{"formula": "AgSb₃O₆", "sg": "P2/m, monoclinic", "xc": "AM05", "remark": "doubtful", "reciprocal of the direction-averaged inverse hole effective mass [m0]": 1.215}
{"formula": "Ca₂CdZn₃Te₆", "sg": "P3m1, trigonal", "xc": "r²SCAN", "reciprocal of the direction-averaged inverse hole effective mass [m0]": 0.377}
{"formula": "WMo3Te8", "sg": "Imm2", "xc": "rVV10", "reciprocal of the direction-averaged inverse hole effective mass [m0]": 1.446, "G_VRH [GPa]": 27.06, "Young's modulus E in the Hill approximation [GPa]": 66.29, "Poisson's ratio (Hill)": 0.225}
{"formula": "ZrSHCl", "sg": "R3m, rhombohedral", "xc": "LDA", "reciprocal of the direction-averaged inverse hole effective mass [m0]": 0.826, "G_VRH [GPa]": 33.51, "Young's modulus E in the Hill approximation [GPa]": 83.68, "stiffness matrix element C11 [GPa]": 202.7, "stiffness matrix element C12 [GPa]": 56.57}
{"formula": "CsScTe₂", "sg": "R-3m, rhombohedral", "xc": "LAK", "reciprocal of the direction-averaged inverse hole effective mass [m0]": 0.339}
{"formula": "RbMgBi", "sg": "P4/nmm", "xc": "PBEsol+D3", "reciprocal of the direction-averaged inverse hole effective mass [m0]": 0.397}
{"formula": "MgSnP2O8", "sg": "C2/m", "xc": "LDA", "remark": "doubtful", "reciprocal of the direction-averaged inverse hole effective mass [m0]": 1.957}
{"formula": "Mg₂ZnCdHf₂O₈", "sg": "Imm2, orthorhombic", "xc": "GGA-PBEsol", "remark": "doubtful", "reciprocal of the direction-averaged inverse hole effective mass [m0]": 1.003}
{"formula": "PNO₂Br₆", "sg": "C2/m, monoclinic", "xc": "HSE06+D3(BJ)", "remark": "doubtful", "reciprocal of the direction-averaged inverse hole effective mass [m0]": 1.340}
{"formula": "Zn₄SSe₂Te", "sg": "P3m1, trigonal", "xc": "LDA", "reciprocal of the direction-averaged inverse hole effective mass [m0]": 0.255}
{"formula": "KSnAlF₆", "sg": "P1, triclinic", "xc": "AM05", "remark": "doubtful", "reciprocal of the direction-averaged inverse hole effective mass [m0]": 2.173}
{"formula": "Al5P2As2Sb", "sg": "R3m", "xc": "vdW-DF3-opt2", "reciprocal of the direction-averaged inverse hole effective mass [m0]": 0.283}
{"formula": "ScIn₄GaN₆", "sg": "C2/m, monoclinic", "xc": "r²SCAN", "reciprocal of the direction-averaged inverse hole effective mass [m0]": 0.641}
{"formula": "K₂Li₂SnTe₄", "sg": "C222, orthorhombic", "xc": "r²SCAN", "reciprocal of the direction-averaged inverse hole effective mass [m0]": 1.029}
{"formula": "TlTeO₃F", "sg": "P2₁/m, monoclinic", "xc": "TASK", "reciprocal of the direction-averaged inverse hole effective mass [m0]": 1.323}
{"formula": "ZrSi₂C₃", "sg": "Imm2, orthorhombic", "xc": "r2SCAN-L", "reciprocal of the direction-averaged inverse hole effective mass [m0]": 0.844}
{"formula": "CdZn₂HgSe₃Te", "sg": "Cm, monoclinic", "xc": "r²SCAN", "reciprocal of the direction-averaged inverse hole effective mass [m0]": 0.173, "maximum phonon frequency at Γ (simulation cell) [cm⁻¹]": 199.5, "mixing enthalpy with respect to Cm CdZn₃Se₃Te and Cm CdHg₃Se₃Te [meV per atom]": 1.028}
{"formula": "AgBa₂TlI₆", "sg": "R3, rhombohedral", "xc": "GGA-PBEsol", "reciprocal of the direction-averaged inverse hole effective mass [m0]": 0.800, "G_VRH [GPa]": 3.51, "Young's modulus E in the Hill approximation [GPa]": 9.90, "stiffness matrix element C11 [GPa]": 24.35, "stiffness matrix element C12 [GPa]": 18.09}
{"formula": "KNaTeBr₂Cl₄", "sg": "C2, monoclinic", "xc": "r²SCAN", "remark": "doubtful", "reciprocal of the direction-averaged inverse hole effective mass [m0]": 2.786}
{"formula": "Na₄GaI₅", "sg": "C2/m, monoclinic", "xc": "r²SCAN", "reciprocal of the direction-averaged inverse hole effective mass [m0]": 1.095}
{"formula": "MgCdZnTeO6", "sg": "R3", "xc": "GGA-PBEsol", "reciprocal of the direction-averaged inverse hole effective mass [m0]": 2.420, "G_VRH [GPa]": 63.50, "Young's modulus E in the Hill approximation [GPa]": 165.4, "stiffness matrix element C11 [GPa]": 268.0, "stiffness matrix element C12 [GPa]": 124.5}
{"formula": "InGaSb₂O₈", "sg": "P-1, triclinic", "xc": "r2SCAN+D3(BJ)", "reciprocal of the direction-averaged inverse hole effective mass [m0]": 1.480, "maximum phonon frequency at Γ (simulation cell) [cm⁻¹]": 797.5, "mixing enthalpy with respect to P21/c GaSbO₄ and P21/c InSbO₄ [meV per atom]": 15.37}
{"formula": "NbOsAs", "sg": "F-43m, cubic", "xc": "revTPSS", "remark": "doubtful: the gap is so narrow that the bands may be inverted", "reciprocal of the direction-averaged inverse hole effective mass [m0]": 0.492}
{"formula": "PbNb2O6", "sg": "C2/m", "xc": "MGGAC", "remark": "doubtful", "reciprocal of the direction-averaged inverse hole effective mass [m0]": 0.749}